{"compound": "disordered RuO2 layer on Ru(0001), with 3.8 OH per nm² (a model of ruthenium's native oxide)", "system": "bis(ethylcyclopentadienyl)ruthenium adsorbed on a full inhibitor layer of acetylacetone (enol) (bound by Hacac + OH* → C5H7O2* + H2O; 2.5 per nm²), less one molecule per cell,, 1.57 nm² cell, gas at 10 Pa", "method": "transition-state theory on optB88-vdW//r²SCAN+rVV10", "remark": "not checked against measurements; its electronic state is in doubt; one patch of a glass that a learned potential made; with estimated vibrations", "log10 of the equilibrium fractional coverage by the intact molecule, ignoring reactions (250 °C)": -0.5}
{"compound": "amorphous HfO2 surface with an OH density of 6.7 nm⁻²", "system": "Ge2H6 adsorbed, 1.19 nm² cell, gas at 10 Pa", "method": "transition-state theory on r²SCAN+rVV10", "remark": "not checked against measurements; one patch of a glass that a learned potential made", "log10 of the equilibrium fractional coverage by the intact molecule, ignoring reactions (250 °C)": -6.2}
{"compound": "bare Ru(0001) surface", "system": "bis(cyclopentadienyl)dimethylhafnium adsorbed on a full inhibitor layer of acetylacetone (enol) (bound by Hacac → C5H7O2* + ½ H2; 2.5 per nm²), 1.57 nm² cell, gas at 10 Pa", "method": "transition-state theory on optB88-vdW//r²SCAN+rVV10", "remark": "not checked against measurements; with estimated vibrations", "log10 of the equilibrium fractional coverage by the intact molecule, ignoring reactions (250 °C)": -4.2}
{"compound": "amorphous SiO2 with 4.1 OH per nm²", "system": "tris(cyclopentadienyl)lanthanum adsorbed on a full inhibitor layer of (dimethylamino)trimethylsilane (bound by SiMe3(NMe2) + H* → SiC3H9* + C2H7N; 2.8 per nm²), 1.45 nm² cell, gas at 10 Pa", "method": "transition-state theory on optB88-vdW//r²SCAN+rVV10", "remark": "not checked against measurements; one patch of a glass that a learned potential made; the slab has a lower form; with estimated vibrations", "log10 of the equilibrium fractional coverage by the intact molecule, ignoring reactions (250 °C)": -3.9}
{"compound": "bare W(110) surface", "system": "tetrakis(dimethylamido)hafnium adsorbed on a full inhibitor layer of butylsilane (bound by SiH3(nBu) → SiC4H11* + ½ H2; 4.7 per nm²), 1.48 nm² cell, gas at 10 Pa", "method": "transition-state theory on optB88-vdW//r²SCAN+rVV10", "remark": "not checked against measurements; with estimated vibrations", "log10 of the equilibrium fractional coverage by the intact molecule, ignoring reactions (250 °C)": -7.9}
{"compound": "TiN(100) (clean surface)", "system": "tricarbonyl(trimethylenemethane)ruthenium adsorbed on a full inhibitor layer of isopropanol (bound by iPrOH → C3H7O* + ½ H2; 5.0 per nm²), 1.78 nm² cell, gas at 10 Pa", "method": "transition-state theory on r²SCAN+rVV10", "remark": "not checked against measurements; with estimated vibrations", "log10 of the equilibrium fractional coverage by the intact molecule, ignoring reactions (250 °C)": -10.0}
{"compound": "NH2/NH-terminated amorphous Si3N4 (4.3 NH2/nm², 4.3 NH/nm²)", "system": "HfCl4 adsorbed on a full inhibitor layer of phenol (bound by phenol → C6H5O* + H*; 1.7 per nm²), 1.16 nm² cell, gas at 10 Pa", "method": "transition-state theory on ωB97M-V//r²SCAN+rVV10", "remark": "not checked against measurements; one patch of a glass that a learned potential made; the slab has a lower form; with estimated vibrations", "log10 of the equilibrium fractional coverage by the intact molecule, ignoring reactions (250 °C)": 0.0}
{"compound": "bare Cu(111) surface", "system": "HfCl4 adsorbed on a full inhibitor layer of phenylphosphonic acid (bound by PhPO3H2 → PC6H6O3* + ½ H2; 4.7 per nm²), less one molecule per cell,, 1.48 nm² cell, gas at 10 Pa", "method": "transition-state theory on r²SCAN+rVV10", "remark": "not checked against measurements; it binds more strongly between the inhibitors; with estimated vibrations", "log10 of the equilibrium fractional coverage by the intact molecule, ignoring reactions (250 °C)": -7.5}
{"compound": "Si(100)-(2×1), with one H on each dimer atom, carrying the product of Si-H* + Ru(EtCp)(dmpd) → Si-Ru(EtCp)* + Hdmpd", "system": "H2 adsorbed, 1.18 nm² cell, gas at 10 Pa", "method": "transition-state theory on optB88-vdW//r²SCAN+rVV10", "remark": "not checked against measurements; the reference surface relaxed to a lower form", "log10 of the equilibrium fractional coverage by the intact molecule, ignoring reactions (250 °C)": -4.6}
{"compound": "native oxide of molybdenum, modeled as amorphous MoO3 with 4.1 OH per nm²", "system": "H2 adsorbed on a full inhibitor layer of ethanol (bound by EtOH + OH* → C2H5O* + H2O; 3.4 per nm²), 1.46 nm² cell, gas at 10 Pa", "method": "transition-state theory on rev-vdW-DF2//r²SCAN+rVV10", "remark": "r2SCAN+rVV10 missed its lab check on layers' densities and losses; one patch of a glass that a learned potential made", "log10 of the equilibrium fractional coverage by the intact molecule, ignoring reactions (250 °C)": -8.5}
{"compound": "bare Mo(110) surface", "system": "MoO2Cl2 adsorbed on a full inhibitor layer of (dimethylamino)dimethyl(3,3,3-trifluoropropyl)silane (bound by SiMe2(C2H4CF3)(NMe2) → SiC7H15NF3* + ½ H2; 2.0 per nm²), less one molecule per cell,, 1.54 nm² cell, gas at 10 Pa", "method": "transition-state theory on optB88-vdW//r²SCAN+rVV10", "remark": "not checked against measurements; with estimated vibrations", "log10 of the equilibrium fractional coverage by the intact molecule, ignoring reactions (400 °C)": 0.0}